Simulation summary

| crystal | space group | system | method | calculated band gap [eV] |
|---|---|---|---|---|
| SiAsH | P3m1 | on the lattice of SiPH | HSE06+D3(BJ) | 2.31 |
| BaCaF$_4$ | I4$_1$/amd | at the lattice parameters of SrCaF$_4$ | HSE06 | 9.13 |